Zn substituting for Hf near the a-HfO$_2$/a-InGaZn$_4$O$_7$ interface, a-HfO$_2$ side, 1.0 Å from interface 1, site with 5 O nearest neighbors; r²SCAN (remark: one site in one model; a metastable level in HSE06; the glass itself may hold the carrier; the same calculation in HSE06 missed its lab check); Fermi level above the amorphous InGaZn$_4$O$_7$ VBM at which charge states +2 and +1 have equal formation energy 0.33 eV; Fermi level above the amorphous InGaZn$_4$O$_7$ VBM at which charge states +1 and 0 have equal formation energy 0.43 eV; Fermi level above the amorphous InGaZn$_4$O$_7$ VBM at which charge states 0 and -1 have equal formation energy 0.73 eV; Fermi level above the amorphous InGaZn$_4$O$_7$ VBM at which charge states -1 and -2 have equal formation energy 0.64 eV
O vacancy in the vicinity of the a-InGaZn$_4$O$_7$/a-Al$_2$O$_3$ interface, a-Al$_2$O$_3$ side, 5.1 Å from interface 2, site with 3 Al nearest neighbors; r²SCAN (remark: one site in one model; one charge is only metastable; the same calculation in HSE06 missed its lab check); Fermi level above the amorphous InGaZn$_4$O$_7$ VBM at which charge states +1 and 0 have equal formation energy 2.65 eV